compound	symmetry	case	functional	result
Ti2Nb2CrN5	R3m	-	HISS	largest spin moment on one atom 2.517 μB
ZrCoO$_{3}$	No. 148	-	PBEsol+SOC	largest spin moment on one atom 2.572 μB; largest orbital moment on one atom, in size 0.162 μB
MnRb$_{2}$Br$_{4}$	No. 139	in the Rb$_{2}$MnCl$_{4}$ lattice	HSE	largest spin moment on one atom 4.509 μB
FeCuAl	P4/nmm	spins up-down-up-down	GGA-PBEsol	largest spin moment on one atom 0.729 μB; density of states within about 0.4 eV of the Fermi level 1.032 states/eV per atom